Calculated properties

CaSr2B6O12 [R-3]; MACE-MPA-0 (machine-learned potential); lowest zone-center optical phonon frequency (negative if imaginary): 103.3 cm^-1
Cu3PdMg2 [R-3m]; EAM (force field); lowest zone-center optical phonon frequency (negative if imaginary): 61.13 cm^-1
Ga2Ag3Ni3 [Pmmm]; MACE-MPA-0 (machine-learned potential); lowest zone-center optical phonon frequency (negative if imaginary): 50.34 cm^-1
Be3Hg2S3Te2 [I-4m2]; PET-MAD-S 1.6 (machine-learned potential); lowest zone-center optical phonon frequency (negative if imaginary): 10.81 cm^-1
Ir2Nb [Cmcm]; SevenNet-0 (machine-learned potential) (remark: doubtful: it relaxed to a cell whose proportions differ from the given one's by over 8%); lowest zone-center optical phonon frequency (negative if imaginary): 61.81 cm^-1
ordered Sn0.25Ge0.5Si0.25Se2 [P-4]; MACE-MPA-0 (machine-learned potential); lowest zone-center optical phonon frequency (negative if imaginary): 25.07 cm^-1
Fe2CuSi [Fm-3m]; MACE-MPA-0 (machine-learned potential); lowest zone-center optical phonon frequency (negative if imaginary): 162.6 cm^-1
Bi2InSe4Cl [C2/m]; GGA-PBEsol; lowest zone-center optical phonon frequency (negative if imaginary): 33.87 cm^-1
GaCu2AsSe4 [I-4]; PET-OMat-S+D3(BJ) (machine-learned potential); lowest zone-center optical phonon frequency (negative if imaginary): 37.76 cm^-1
gray arsenic, uniaxial strain ε = +1% along [1-100]; PET-OMAD-S+D3(BJ) (machine-learned potential) (remark: doubtful: it relaxed to a cell whose proportions differ from the given one's by over 8%); lowest zone-center optical phonon frequency (negative if imaginary): 138.4 cm^-1
NbBiCa2O6 [C2/m]; GGA-PBEsol; lowest zone-center optical phonon frequency (negative if imaginary): -78.16 cm^-1
ordered TiP0.25As0.25Sb0.5 [P2/m]; PET-OMAD-S (machine-learned potential); lowest zone-center optical phonon frequency (negative if imaginary): 62.12 cm^-1
LiHf2Cl6 [P-31m]; DFT-LDA; lowest zone-center optical phonon frequency (negative if imaginary): -87.73 cm^-1
AgCu3Ge2S4Se2 [P1]; PET-OMat-S (machine-learned potential); lowest zone-center optical phonon frequency (negative if imaginary): 40.75 cm^-1
Ag3Ni4Ir [P3m1]; PET-OMat-S (machine-learned potential); lowest zone-center optical phonon frequency (negative if imaginary): 30.16 cm^-1
NbB12 [Fm-3m]; PET-OMat-S (machine-learned potential); lowest zone-center optical phonon frequency (negative if imaginary): -111.5 cm^-1
C6H8O2 [C2/c], under an applied pressure of 4 GPa; r2SCAN+D3(BJ); lowest zone-center optical phonon frequency (negative if imaginary): 63.68 cm^-1
lithium arsenate [P-43n]; SevenNet-0 (machine-learned potential); lowest zone-center optical phonon frequency (negative if imaginary): 110.5 cm^-1
CdPb2S3 [I4/mmm]; GGA-PBEsol; lowest zone-center optical phonon frequency (negative if imaginary): -42.62 cm^-1
C11H12FIN4O3 [P1]; r2SCAN+D3(BJ); lowest zone-center optical phonon frequency (negative if imaginary): 47.15 cm^-1
C5H5NO3 [Pnma], under an applied pressure of 4 GPa; rVV10; lowest zone-center optical phonon frequency (negative if imaginary): -32.74 cm^-1
LiNCO [R3m]; HSE06 hybrid DFT; lowest zone-center optical phonon frequency (negative if imaginary): 67.48 cm^-1
CuAsN2 [I-42d]; vdW-DF2; lowest zone-center optical phonon frequency (negative if imaginary): 95.42 cm^-1
MoPt5 [P4/mmm]; r2SCAN meta-GGA; lowest zone-center optical phonon frequency (negative if imaginary): 46.85 cm^-1
K4WO5 [I4]; SevenNet-l3i5 (machine-learned potential); lowest zone-center optical phonon frequency (negative if imaginary): 51.93 cm^-1
Al8Sb7As [Fmm2]; PET-OMAD-S+D3(BJ) (machine-learned potential); lowest zone-center optical phonon frequency (negative if imaginary): 56.66 cm^-1
ordered Al0.5Ga0.5VO4 [P-1]; PET-OMAD-S (machine-learned potential); lowest zone-center optical phonon frequency (negative if imaginary): 122.0 cm^-1
CrV2NbN4 [Cmmm]; PET-OMat-S (machine-learned potential); lowest zone-center optical phonon frequency (negative if imaginary): -214.4 cm^-1
MgRbCsH4 [Cmcm]; GGA-PBEsol; lowest zone-center optical phonon frequency (negative if imaginary): 62.91 cm^-1
Ga2PdCaGe [I4mm]; GGA-PBEsol; lowest zone-center optical phonon frequency (negative if imaginary): 94.32 cm^-1
In3GaN3As [P3m1]; PET-MAD-S 1.6 (machine-learned potential); lowest zone-center optical phonon frequency (negative if imaginary): 43.36 cm^-1
MoNi4 [R-3m]; MACE-MPA-0 (machine-learned potential); lowest zone-center optical phonon frequency (negative if imaginary): 73.26 cm^-1